[PBEsol ΔSCF on r2SCAN+rVV10 geometries] Si(100)-(2×1) with every dimer capped by one OH and one H, the OH groups aligned on one side of the row, C atom (in CH4O2S, which has no bond to the surface; bonded to 3 H and S) of reacted MeSO3H (split into CH4O2S (with no bond to the surface) and O (on Si)), adsorption density 0.85 nm⁻² (remark: not checked against measurements; other products may be lower): C 1s core-level shift relative to C bonded to 3 H and S in gas-phase MeSO3H = -2.51 eV
[RPBE ΔSCF on r2SCAN+rVV10 geometries] p(2×1)-O/Mo(110) (0.5 ML, threefold hollow), C atom (in C8H8O2Ru; bonded to O and Ru, and to 3 Mo of the surface) of reacted tricarbonyl(1,3-cyclohexadiene)ruthenium (split into C8H8O2Ru (on Mo and O) and CO (on Mo)), adsorption density 0.89 nm⁻² (remark: not checked against measurements; other products may be lower): core-level C 1s binding-energy shift (relative to C bonded to O and Ru in gaseous Ru(chd)(CO)3, after adding the adsorbate-free surface's work function) = -2.62 eV
[PBEsol ΔSCF on r2SCAN+rVV10 geometries] α-cristobalite SiO2(101) slab with single (Q3) silanols at a coverage of 4.9 nm⁻², C atom (in C3H9OSi; bonded to 3 H and O) of the adsorbed product of the step O-SiMe3* + H2O2 → O-SiMe2(OMe)* + H2O (earlier: SiMe3(NMe2) binds at O-H and loses NMe2 as HNMe2), adsorption density 0.61 nm⁻² (remark: not checked against measurements; the product may have lower forms): C 1s BE shift referenced to C attached to 3 H and one Si in TMSDMA vapor = 2.36 eV
[r2SCAN ΔSCF on r2SCAN+rVV10 geometries] amorphous HfO2 bearing 6.7 OH groups per square nanometer, C atom (in CHO2; bonded to H and 2 O) of reacted HCOOH (split into CHO2 (on Hf) and H (on O)), adsorption density 0.84 nm⁻² (remark: not checked against measurements; one small patch, and a learned potential made the glass; other products may be lower; less sure, as electrons probably drifted into a level that the hole pulls down): C 1s BE relative to that of C coordinated to H and 2 O in HCOOH vapor = -2.79 eV, final-state (screening) part of the C 1s shift (relative to C bonded to H and 2 O in gaseous HCOOH) = -2.12 eV
[HSE06 ΔSCF on r2SCAN+rVV10 geometries] bare (0001) β-Si3N4, C atom (in C4H11NSi; bonded to 2 H and Si, and to Si of the surface) of reacted SiMe3(NMe2) (split into C4H11NSi (on N and Si), H (on N) and CH3 (on Si)), adsorption density 0.67 nm⁻² (remark: not checked against measurements; the surface is metastable, as it has a lower form; other products may be lower): C 1s BE shift referenced to C attached to 3 H and one Si in TMSDMA vapor = -0.10 eV
[PBEsol ΔSCF on r2SCAN+rVV10 geometries] bare TiN(100), C atom (bonded to 3 H and C; one of 2 alike) of intact adsorbed 3-hexyne, coverage 0.86 per nm² (remark: not checked against measurements; a bond of the surface opens; the hole is probably overscreened in this small cell): core-level C 1s binding-energy shift (relative to C bonded to 3 H and C in gaseous hexyne, after adding the adsorbate-free surface's work function) = -2.12 eV
[r2SCAN ΔSCF on r2SCAN+rVV10 geometries] Si-terminated bare CoSi2(111) surface (outermost trilayer Si-Co-Si), C atom (bonded to 3 H and Al; one of 2 alike) of intact adsorbed AlMe2(OiPr), adsorption density 0.91 nm⁻² (remark: not checked against measurements; at best metastable, as a reacted form is lower): C 1s core-level shift vs. C bonded to 3 H and Al in gaseous AlMe2(OiPr) (adsorbate-free surface work function added) = -1.70 eV, initial-state part of the C 1s shift (relative to C bonded to 3 H and Al in gaseous AlMe2(OiPr), after adding the adsorbate-free surface's work function) = 0.40 eV, final-state (screening) part of the C 1s shift (relative to C bonded to 3 H and Al in gaseous AlMe2(OiPr), after adding the adsorbate-free surface's work function) = -2.10 eV
[RPBE ΔSCF on r2SCAN+rVV10 geometries] bare Ru(0001) surface, C atom (in C2H6N; bonded to 3 H and N; one of 4 alike) of the adsorbed product of the step Ti(NMe2)3* → Ti(NMe2)2* + NMe2* (earlier: Ti(NMe2)4 dissociates at its bond to NMe2), adsorption density 0.99 nm⁻² (remark: not checked against measurements; the product may have lower forms): Fermi-referenced C 1s BE plus the adsorbate-free surface's work function, minus the 1s BE of carbon bonded to 3 H and N in gas-phase TDMAT = -0.60 eV
[PBEsol ΔSCF on r2SCAN+rVV10 geometries] hydroxylated α-Al2O3(0001), with 15.3 bridging OH per nm², C atom (in C5H5Ru; bonded to H, 2 C and Ru; one of 5 alike) of the adsorbed product of the step O-H* + RuCp2 → O-Ru(C5H5)* + CpH, coverage 0.73 per nm² (remark: not checked against measurements; the product may have lower forms): core-level C 1s binding-energy shift (relative to C bonded to H, 2 C and Ru in gaseous RuCp2) = -1.53 eV